Calculated properties

| crystal | space group | system | theory | result |
|---|---|---|---|---|
| TiSnS<sub>3</sub>Se | Imm2, orthorhombic | - | PET-OMat-S (machine-learned potential) | ΔH<sub>f</sub> -0.76 eV per atom |
| VPd<sub>3</sub> intermetallic | - | thin film exposing the (111) face, roughly 11 Å in thickness, outermost Pd sites occupied by Zn | DFT-HSE06 | D(E) averaged from about 0.2 eV below to about 0.2 eV above E<sub>F</sub> 0.449 states/eV per atom; DOS spin polarization near E<sub>F</sub> 24.10 %; maximum spin magnetic moment on a single atom 2.712 Bohr magnetons |